1. CuAu-type In0.5Ga0.5As, pair made of Sn at the In position and Sn at the In position, long-range-ordered alloy: r²SCAN (remark: Sn_In–Sn_In(+2) can rearrange into a lower defect) pairing energy (isolated defects minus complex) for Sn_In⁺ + Sn_In⁺ -> (Sn_In-Sn_In)²⁺ -0.25 eV
2. β-trisilicon tetranitride (No. 176), pair made of Al at the Si position and the O interstitial: HSE (remark: the host may rearrange around Al_Si–O_i(-3); the host may rearrange around O_i(-2)) pairing energy (isolated defects minus complex) for Al_Si⁻ + O_i²⁻ -> (Al_Si-O_i)³⁻ -0.62 eV
3. α-quartz silicon(IV) oxide, pair made of C at the O position and the Li interstitial: HSE (remark: the host may rearrange around Li_i(-1)) pairing energy (isolated defects minus complex) for Fermi energy at the conduction band edge 1.01 eV
4. zinc-blende GaAs (F-43m), O on As's site next to Sn on Ga's site: HSE (remark: the host may rearrange around O_As(-1)) pairing energy (isolated defects minus complex) for O_As⁻ + Sn_Ga⁺ -> (O_As-Sn_Ga)⁰ 1.17 eV
5. sapphire (aluminum(III) oxide), pair made of C at the Al position and Hf at the Al position: HSE (remark: C_Al–Hf_Al(0) has rearranged away from the named sites) pairing energy (isolated defects minus complex) for C_Al⁻ + Hf_Al⁺ -> (C_Al-Hf_Al)⁰ 1.98 eV
6. tetragonal rutile tin(IV) oxide, pair made of Al at the Sn position and In at the Sn position: PBE0 (remark: Al_Sn–In_Sn(+2) can rearrange into a lower defect; the host may rearrange around Al_Sn–In_Sn(+2)) pairing energy (isolated defects minus complex) for Al_Sn⁺ + In_Sn⁺ -> (Al_Sn-In_Sn)²⁺ 0.84 eV
7. C-type yttrium sesquioxide, pair made of Ge at the Y position and Zr at the Y position: HSE pairing energy (isolated defects minus complex) for Ge_Y⁺ + Zr_Y⁺ -> (Ge_Y-Zr_Y)²⁺ -0.08 eV, pairing energy (isolated defects minus complex) for Ge_Y⁻ + Zr_Y⁺ -> (Ge_Y-Zr_Y)⁰ 0.60 eV, pairing energy (isolated defects minus complex) for Ge_Y⁻ + Zr_Y⁰ -> (Ge_Y-Zr_Y)⁻ 0.90 eV
8. HfSiO4 (I41/amd), P on Si's site next to a vacancy of Si: PBE0 (remark: P_Si–v_Si(-5) has rearranged away from the named sites; P_Si–v_Si(-5) may not be converged; P_Si–v_Si can rearrange into a lower defect; v_Si(-4) may not be converged; v_Si can rearrange into a lower defect) pairing energy (isolated defects minus complex) for P_Si⁻ + Va_Si⁴⁻ -> (P_Si-Va_Si)⁵⁻ -0.68 eV
9. ordered Hf0.5Zr0.5O2 (No. 7), pair made of Ga at the Hf position and W at the Hf position, long-range-ordered alloy: HSE (remark: some electrons of Ga_Hf–W_Hf(-7) may be the host's own; Ga_Hf–W_Hf(-7) may not be converged; the host may rearrange around Ga_Hf–W_Hf(-7); some electrons of Ga_Hf(-3) may be the host's own; the host may rearrange around Ga_Hf(-3); some electrons of W_Hf(-6) may be the host's own; W_Hf(-6) may not be converged; the host may rearrange around W_Hf(-6); a level of Ga_Hf–W_Hf may be missing) pairing energy (isolated defects minus complex) for Fermi energy at the conduction band edge -0.53 eV
10. MgO (magnesium monoxide), pair made of N at the O position and a vacant O site: HSE (remark: N_O–v_O(+5) may not be converged) pairing energy (isolated defects minus complex) for N_O³⁺ + Va_O²⁺ -> (N_O-Va_O)⁵⁺ -1.02 eV
11. HfO2 (Pca21), interstitial H next to interstitial H: HSE pairing energy (isolated defects minus complex) for H_i⁺ + H_i⁺ -> (H_i-H_i)²⁺ -0.11 eV, pairing energy (isolated defects minus complex) for H_i⁻ + H_i⁺ -> (H_i-H_i)⁰ 0.34 eV, pairing energy (isolated defects minus complex) for H_i⁻ + H_i⁻ -> (H_i-H_i)²⁻ 0.31 eV
12. bixbyite scandium sesquioxide, pair made of Zr at the Sc position and a vacant Sc site: PBE0 pairing energy (isolated defects minus complex) for Zr_Sc⁺ + Va_Sc³⁻ -> (Zr_Sc-Va_Sc)²⁻ 1.00 eV